Calculated properties

Task: estimate the r2SCAN meta-GGA result for cubic Mg₃P₂.
Answer: phonon free energy at 50 K 45 meV atom⁻¹, phonon free energy at 100 K 44 meV atom⁻¹, phonon free energy at 200 K 32 meV atom⁻¹, phonon free energy at 298 K 12 meV atom⁻¹, phonon free energy at 600 K -93 meV atom⁻¹ and phonon free energy at 1000 K -289 meV atom⁻¹

Task: estimate the r2SCAN meta-GGA result for La₂TeF₄ (No. 166).
Answer: phonon free energy at 50 K 36 meV atom⁻¹, phonon free energy at 100 K 33 meV atom⁻¹, phonon free energy at 200 K 16 meV atom⁻¹, phonon free energy at 298 K -12 meV atom⁻¹, phonon free energy at 600 K -138 meV atom⁻¹ and phonon free energy at 1000 K -364 meV atom⁻¹

Task: estimate the r2SCAN meta-GGA result for Pb₃O₄ (No. 55).
Answer: phonon free energy at 50 K 44 meV atom⁻¹, phonon free energy at 100 K 40 meV atom⁻¹, phonon free energy at 200 K 22 meV atom⁻¹, phonon free energy at 298 K -4 meV atom⁻¹, phonon free energy at 600 K -126 meV atom⁻¹ and phonon free energy at 1000 K -345 meV atom⁻¹

Q: What does r²SCAN+rVV10 give for BaV₂O₂F₈ (No. 2)?
A: The phonon free energy at 50 K is 61 meV atom⁻¹, the phonon free energy at 100 K is 59 meV atom⁻¹, the phonon free energy at 200 K is 47 meV atom⁻¹, the phonon free energy at 298 K is 26 meV atom⁻¹, the phonon free energy at 600 K is -73 meV atom⁻¹ and the phonon free energy at 1000 K is -261 meV atom⁻¹.

Task: estimate the r2SCAN meta-GGA result for wurtzite-stannite Cu₂CdSiSe₄.
Answer: phonon free energy at 50 K 29 meV atom⁻¹, phonon free energy at 100 K 24 meV atom⁻¹, phonon free energy at 200 K 2 meV atom⁻¹, phonon free energy at 298 K -31 meV atom⁻¹, phonon free energy at 600 K -175 meV atom⁻¹ and phonon free energy at 1000 K -426 meV atom⁻¹

Task: estimate the r2SCAN meta-GGA result for SnW₂O₈ (No. 13).
Answer: phonon free energy at 50 K 76 meV atom⁻¹, phonon free energy at 100 K 75 meV atom⁻¹, phonon free energy at 200 K 67 meV atom⁻¹, phonon free energy at 298 K 51 meV atom⁻¹, phonon free energy at 600 K -29 meV atom⁻¹ and phonon free energy at 1000 K -190 meV atom⁻¹

Q: What does r2SCAN meta-GGA give for α′-Ga₂S₃ (No. 9)?
A: The phonon free energy at 50 K is 42 meV atom⁻¹, the phonon free energy at 100 K is 39 meV atom⁻¹, the phonon free energy at 200 K is 24 meV atom⁻¹, the phonon free energy at 298 K is 0.0 meV atom⁻¹, the phonon free energy at 600 K is -116 meV atom⁻¹ and the phonon free energy at 1000 K is -328 meV atom⁻¹.

Q: What does r²SCAN+rVV10 give for (NH₄)₂SrFe(CN)₆·2H₂O (No. 15)?
A: The phonon free energy at 50 K is 187 meV atom⁻¹, the phonon free energy at 100 K is 185 meV atom⁻¹, the phonon free energy at 200 K is 177 meV atom⁻¹, the phonon free energy at 298 K is 163 meV atom⁻¹, the phonon free energy at 600 K is 95 meV atom⁻¹ and the phonon free energy at 1000 K is -36 meV atom⁻¹.

Task: estimate the r2SCAN meta-GGA result for Cu₂NiSiS₄ (No. 42).
Answer: phonon free energy at 50 K 44 meV atom⁻¹, phonon free energy at 100 K 42 meV atom⁻¹, phonon free energy at 200 K 27 meV atom⁻¹, phonon free energy at 298 K 3 meV atom⁻¹, phonon free energy at 600 K -110 meV atom⁻¹ and phonon free energy at 1000 K -318 meV atom⁻¹

Task: estimate the r2SCAN meta-GGA result for anatase TiO₂ (No. 141).
Answer: phonon free energy at 50 K 72 meV atom⁻¹, phonon free energy at 100 K 71 meV atom⁻¹, phonon free energy at 200 K 64 meV atom⁻¹, phonon free energy at 298 K 50 meV atom⁻¹, phonon free energy at 600 K -28 meV atom⁻¹ and phonon free energy at 1000 K -185 meV atom⁻¹

Q: What does r²SCAN+rVV10 give for ZrSiTe (No. 129)?
A: The phonon free energy at 50 K is 35 meV atom⁻¹, the phonon free energy at 100 K is 32 meV atom⁻¹, the phonon free energy at 200 K is 16 meV atom⁻¹, the phonon free energy at 298 K is -11 meV atom⁻¹, the phonon free energy at 600 K is -135 meV atom⁻¹ and the phonon free energy at 1000 K is -359 meV atom⁻¹.

Task: estimate the r2SCAN meta-GGA result for ScGeTaO6 (P42nm).
Answer: phonon free energy at 50 K 73 meV atom⁻¹, phonon free energy at 100 K 72 meV atom⁻¹, phonon free energy at 200 K 65 meV atom⁻¹, phonon free energy at 298 K 51 meV atom⁻¹, phonon free energy at 600 K -25 meV atom⁻¹ and phonon free energy at 1000 K -182 meV atom⁻¹

Task: estimate the r2SCAN meta-GGA result for rock-salt MnN (Fm-3m).
Answer: phonon free energy at 50 K 60 meV atom⁻¹, phonon free energy at 100 K 59 meV atom⁻¹, phonon free energy at 200 K 51 meV atom⁻¹, phonon free energy at 298 K 36 meV atom⁻¹, phonon free energy at 600 K -48 meV atom⁻¹ and phonon free energy at 1000 K -217 meV atom⁻¹

Task: estimate the r2SCAN meta-GGA result for Dy₃FeGaS₇ (No. 173).
Answer: phonon free energy at 50 K 36 meV atom⁻¹, phonon free energy at 100 K 32 meV atom⁻¹, phonon free energy at 200 K 14 meV atom⁻¹, phonon free energy at 298 K -13 meV atom⁻¹, phonon free energy at 600 K -141 meV atom⁻¹ and phonon free energy at 1000 K -368 meV atom⁻¹

Task: estimate the r²SCAN+rVV10 result for WMo₃Te₄S₄ (No. 187).
Answer: phonon free energy at 50 K 40 meV atom⁻¹, phonon free energy at 100 K 37 meV atom⁻¹, phonon free energy at 200 K 22 meV atom⁻¹, phonon free energy at 298 K -3 meV atom⁻¹, phonon free energy at 600 K -121 meV atom⁻¹ and phonon free energy at 1000 K -336 meV atom⁻¹

Q: What does r2SCAN meta-GGA give for MgRuO₄ (No. 14)?
A: The phonon free energy at 50 K is 72 meV atom⁻¹, the phonon free energy at 100 K is 71 meV atom⁻¹, the phonon free energy at 200 K is 65 meV atom⁻¹, the phonon free energy at 298 K is 51 meV atom⁻¹, the phonon free energy at 600 K is -25 meV atom⁻¹ and the phonon free energy at 1000 K is -181 meV atom⁻¹.

Q: What does r2SCAN meta-GGA give for PrRh2Ge2 (I4/mmm)?
A: The phonon free energy at 50 K is 30 meV atom⁻¹, the phonon free energy at 100 K is 26 meV atom⁻¹, the phonon free energy at 200 K is 7 meV atom⁻¹, the phonon free energy at 298 K is -24 meV atom⁻¹, the phonon free energy at 600 K is -159 meV atom⁻¹ and the phonon free energy at 1000 K is -399 meV atom⁻¹.

Task: estimate the r2SCAN meta-GGA result for SrAgSeF (No. 129).
Answer: phonon free energy at 50 K 26 meV atom⁻¹, phonon free energy at 100 K 20 meV atom⁻¹, phonon free energy at 200 K -4 meV atom⁻¹, phonon free energy at 298 K -39 meV atom⁻¹, phonon free energy at 600 K -190 meV atom⁻¹ and phonon free energy at 1000 K -450 meV atom⁻¹

Q: What does r2SCAN meta-GGA give for MgZn₂O₃ (No. 9)?
A: The phonon free energy at 50 K is 65 meV atom⁻¹, the phonon free energy at 100 K is 63 meV atom⁻¹, the phonon free energy at 200 K is 54 meV atom⁻¹, the phonon free energy at 298 K is 37 meV atom⁻¹, the phonon free energy at 600 K is -49 meV atom⁻¹ and the phonon free energy at 1000 K is -220 meV atom⁻¹.

Task: estimate the r2SCAN meta-GGA result for double perovskite La₂MgZrO₆.
Answer: phonon free energy at 50 K 58 meV atom⁻¹, phonon free energy at 100 K 56 meV atom⁻¹, phonon free energy at 200 K 46 meV atom⁻¹, phonon free energy at 298 K 27 meV atom⁻¹, phonon free energy at 600 K -67 meV atom⁻¹ and phonon free energy at 1000 K -249 meV atom⁻¹

Task: estimate the r²SCAN+rVV10 result for AuInSe₂ (No. 84).
Answer: phonon free energy at 50 K 20 meV atom⁻¹, phonon free energy at 100 K 11 meV atom⁻¹, phonon free energy at 200 K -19 meV atom⁻¹, phonon free energy at 298 K -62 meV atom⁻¹, phonon free energy at 600 K -235 meV atom⁻¹ and phonon free energy at 1000 K -525 meV atom⁻¹

Task: estimate the r²SCAN+rVV10 result for molybdomenite (PbSeO₃).
Answer: phonon free energy at 50 K 54 meV atom⁻¹, phonon free energy at 100 K 49 meV atom⁻¹, phonon free energy at 200 K 32 meV atom⁻¹, phonon free energy at 298 K 5 meV atom⁻¹, phonon free energy at 600 K -114 meV atom⁻¹ and phonon free energy at 1000 K -327 meV atom⁻¹

Task: estimate the r2SCAN meta-GGA result for InGeIrO₆ (No. 163).
Answer: phonon free energy at 50 K 72 meV atom⁻¹, phonon free energy at 100 K 70 meV atom⁻¹, phonon free energy at 200 K 63 meV atom⁻¹, phonon free energy at 298 K 48 meV atom⁻¹, phonon free energy at 600 K -32 meV atom⁻¹ and phonon free energy at 1000 K -193 meV atom⁻¹

Task: estimate the r²SCAN+U result for NiFeGaO₄ (No. 74).
Answer: phonon free energy at 50 K 69 meV atom⁻¹, phonon free energy at 100 K 68 meV atom⁻¹, phonon free energy at 200 K 61 meV atom⁻¹, phonon free energy at 298 K 48 meV atom⁻¹, phonon free energy at 600 K -30 meV atom⁻¹ and phonon free energy at 1000 K -189 meV atom⁻¹